When Zr2ScIr6Co3 [C2/m, no. 12] is calculated with r²SCAN+rVV10 (remark: doubtful: the cell and its end members may not have kept one structure), the mixing energy relative to ZrIr2Co and ScIr2Co in the P4/mmm structure is -18.47 meV atom⁻¹.